First-principles data

[r2SCAN+D3(BJ)] NaAlSi (P4/nmm), (100) facet, 10.3 Å film (remark: doubtful: it includes the strain energy of another functional's geometry): surface energy γ = 0.9 J/m^2
[HISS] Cu2Ge3O8 (C2/m), (110) facet, 9.7 Å film (remark: not the ground state; doubtful: it includes the strain energy of another functional's geometry): surface energy γ = 1.1 J/m^2
[hybrid DFT (HSE06)] W2Co3Pt4 (C2/m) (remark: doubtful: the cell isn't fully relaxed): magnetic moment = 0.7 μB per atom
[DFT (r2SCAN)] Y4Sc3 (I4/mmm) (remark: doubtful: it includes the strain energy of another functional's geometry): formation energy from the elements = 0.1 eV atom⁻¹
[r2SCAN-L] SnSi5C6 (Pmm2), Ga at the Sn position, 1 in 6 (remark: doubtful: it includes the strain energy of another functional's geometry): substitution energy E_sub = -0.7 eV
[DFT (PBEsol)] SrPtCu4 (P-6m2): density of states within about 0.4 eV of the Fermi energy = 0.288 states/eV per atom
[rVV10] Ag2WSe4 (I-42m), sheet, 2 layers: harmonic average of the effective mass of holes over crystal directions = 0.618 mₑ
[hybrid DFT (HSE06)] TlZnCl3 (C2/m), (001) facet, 14.6 Å film: mean nearest-neighbour distance = 2.439 Å, minimum interatomic distance = 2.217 Å
[hybrid DFT (HSE06)] Mg2Sc2Ag3 (R-3m), (0001) surface, 7.1 Å film (remark: doubtful: it includes the strain energy of another functional's geometry): surface energy γ = 0.7 J/m^2
[hybrid DFT (HSE06)] AgInSe2 (R3m), (11-20) facet, 6.5 Å film (remark: doubtful: this k-mesh is coarse for a metal): electron affinity χ = 4.4 eV
[DFT (r2SCAN)] scheelite-type BaMoO4 (I41/a), Sb at the Mo position, 1 in 8: substitution energy E_sub = 6.3 eV
[DFT (PBEsol)] ScPt2Si (Cmcm), (010) facet, 9.8 Å film: work function φ = 3.7 eV
[r2SCAN+SOC] Ca2BiS (R-3m), (11-20) facet, 8.0 Å film (remark: doubtful): density of states within about 0.2 eV of the Fermi energy = 0.402 states/eV per atom
[TPSS] Ge3C (Imm2): V/N = 18 Å³/atom
[DFT (PBEsol)] TbIrSi3 (I4mm), (100) surface, 8.3 Å film: work function φ = 4.3 eV
[DFT (r2SCAN)] perovskite LiNiH3: density of states within about 0.4 eV of the Fermi energy = 0.157 states/eV per atom
[DFT (r2SCAN)] Cu7Si (Fm-3m), neutral missing Cu atom (next to 10 Cu and 2 Si), 32-atom cell: density of states within about 0.4 eV of the Fermi energy = 0.270 states/eV per atom
[r2SCAN+SOC] BaPdSiGe2 (I4mm), (100) facet, 6.8 Å film: work function φ = 3.6 eV
[DFT (PBEsol)] La2PdAu3Ge4 (C222), Cd at the Au position (4-fold site), 1 in 9: density of states within about 0.4 eV of the Fermi energy = 0.400 states/eV per atom
[DFT (r2SCAN)] NiAu5Cu6 (Cmmm), neutral missing Au atom (site 2 of 3), 36-atom cell: density of states within about 0.4 eV of the Fermi energy = 0.357 states/eV per atom
[DFT (LDA)] BaMgAgGa (R3m) (remark: doubtful: it includes the strain energy of another functional's geometry): formation energy from the elements = -0.3 eV atom⁻¹
[DFT (r2SCAN)] Ge3Si7C2 (P3m1), Sb substituting for Ge (next to 1 Ge and 3 Si), 1 in 12: cell parameter a = 3.658 Å, length of lattice vector c = 18.22 Å, mean dopant-site bond length (CN = 4) = 2.521 Å, volumetric strain based on volume per atom = 1.437 %
[DFT (r2SCAN)] Sc4AgZn5 (P4/mmm): cell parameter a = 3.304 Å, length of lattice vector c = 16.33 Å, density = 5.727 g/cm^3, mean nearest-neighbour distance = 2.829 Å, minimum interatomic distance = 2.740 Å
[SOGGA] ZrCuAl (P-6m2), neutral Cu antisite on the Al site, 36-atom cell: density of states within about 0.4 eV of the Fermi energy = 0.699 states/eV per atom